Simulation summary

CaPdAl6 (P4/mmm), In substituting for Pd, 1 in 4 / DFT-PBEsol / near-Fermi-level density of states (DOS, window half-width ≈ 0.4 eV): 0.268 states/eV per atom
AlB2-type NbB2, Te at the B position (Te_B), 1 out of 16 / DFT (LDA) / near-Fermi-level density of states (DOS, window half-width ≈ 0.4 eV): 0.408 states/eV per atom